DFT results

r2SCAN gives Ti$_{7}$Ta$_{5}$Pd$_{16}$ (P4/mmm) a crystal density of 11.10 g/cm^3, an energy relative to competing phases of 22 meV/atom, a cohesive energy E$_{c}$ of 5.46 eV/atom and a density of states at the Fermi level of 0.59 per eV per atom.

r2SCAN predicts that LaAg$_{2}$GaS$_{4}$ (I222) has a crystal density of 5.30 g/cm^3, an energy relative to competing phases of 54 meV/atom and a cohesive energy E$_{c}$ of 4.12 eV/atom.

HSE06 predicts that Zn$_{15}$PdHf$_{16}$O$_{48}$ (P1) has a crystal density of 8.39 g/cm^3.

r2SCAN predicts that AlZr$_{3}$Si$_{2}$Se$_{3}$ (Pmm2) has a crystal density of 5.78 g/cm^3, a cohesive energy E$_{c}$ of 5.33 eV/atom and a density of states at the Fermi level of 0.172 per eV per atom.

r2SCAN gives Ta$_{3}$VN$_{4}$ (P$\bar{6}$m2) a crystal density of 13.13 g/cm^3, an energy relative to competing phases of 54 meV/atom, a cohesive energy E$_{c}$ of 7.27 eV/atom and a density of states at the Fermi level of 0.04 per eV per atom.

r2SCAN predicts that Hf$_{4}$Ta$_{2}$InPbB$_{8}$ (P3m1) has a crystal density of 11.92 g/cm^3, an energy relative to competing phases of 96 meV/atom, a cohesive energy E$_{c}$ of 6.78 eV/atom and a density of states at the Fermi level of 0.21 per eV per atom.

In experiments on PtCu (rhombohedral mineral, R-3m), the density is 15.63 g/cm³ (calculated from X-ray cell). r2SCAN gives PtCu (P-6m2) a crystal density of 15.72 g/cm^3, an energy relative to competing phases of 23 meV/atom, a cohesive energy E$_{c}$ of 4.95 eV/atom and a density of states at the Fermi level of 0.39 per eV per atom.

rev-vdW-DF2 predicts that CaZnPbAs$_{2}$ (R3m) has a crystal density of 5.93 g/cm^3 and an energy relative to competing phases of 53 meV/atom.

r2SCAN predicts that BaPd$_{2}$Se$_{3}$ (P4$_{1}$2$_{1}$2) has a crystal density of 6.00 g/cm^3, an energy relative to competing phases of 41 meV/atom and a cohesive energy E$_{c}$ of 3.98 eV/atom.

r2SCAN gives scheelite-type dysprosium orthovanadate a crystal density of 6.54 g/cm^3 and an energy relative to competing phases of 22 meV/atom.

r2SCAN gives V$_{2}$TeO$_{7}$ (P2$_{1}$2$_{1}$2$_{1}$) a crystal density of 3.33 g/cm^3, an energy relative to competing phases of 19 meV/atom and a cohesive energy E$_{c}$ of 5.18 eV/atom.

r²SCAN+rVV10 gives LaCu$_{3}$ (R$\bar{3}$m) a crystal density of 8.24 g/cm^3, an energy relative to competing phases of 46 meV/atom, a cohesive energy E$_{c}$ of 4.26 eV/atom and a density of states at the Fermi level of 0.57 per eV per atom.

r²SCAN+rVV10 predicts that Li2NiTeO6 (Pnn2) has a crystal density of 5.16 g/cm^3, an energy relative to competing phases of 14 meV/atom and a cohesive energy E$_{c}$ of 4.26 eV/atom.

r2SCAN gives Rb$_{3}$AlO$_{3}$ (P2$_{1}$/c) a crystal density of 3.89 g/cm^3, an energy relative to competing phases of 17 meV/atom and a cohesive energy E$_{c}$ of 4.14 eV/atom.

r²SCAN+U predicts that ZnMo$_{2}$O$_{4}$ (P2) has a crystal density of 6.17 g/cm^3 and an energy relative to competing phases of 192 meV/atom.

r²SCAN+rVV10 gives LiBa$_{4}$BiTe$_{3}$ (Pmmn) a crystal density of 5.28 g/cm^3, an energy relative to competing phases of 33 meV/atom and a cohesive energy E$_{c}$ of 3.99 eV/atom.